compound  case  functional  remark  result
perovskite-phase SrTiO3 with 2 gallium substituted for titanium and 1 oxygen vacancy for every 8 formula units  cell relaxed to zero stress, most favorable configuration found, in space group Pm, pseudocubic coordinate system with a ≤ b ≤ c  DFT (PBEsol)  the same calculation in PBEsol on the r2SCAN+rVV10 structure missed its lab check; its symmetry isn't settled  optical permittivity along a 5.67; optical permittivity along b 5.70; optical permittivity along c 5.65
the gas-phase ion-pair formation e⁻ + IrO(OH) → IrO⁺ + OH⁻ + e⁻  -  CCSD(T)//ωB97X-D3(BJ)  not checked against measurements; some of this molecule's thresholds have a large triples correction  thermochemical threshold energy at 0 K 12.27 eV